DFT results

With DD-RSH-CAM, we obtain for Sn on Te's site in 2H-MoTe2 (P63/mmc) a nearest-neighbor Sn-Mo distance (charge state 0) of 2.73 Å, a distance of the Sn atom from the lattice site, charge 0 of 0.28 Å, a nearest-neighbor Sn-Mo distance (charge state -1) of 2.75 Å and a distance of the Sn atom from the lattice site, charge -1 of 0.05 Å.